[rev-vdW-DF2] CH3 substituting for S in freestanding monolayer 2H-MoS2 (remark: the same atoms are lower as another defect; not checked against measurements): formation energy when neutral (from graphite, H2 gas and α-S) = 3.11 eV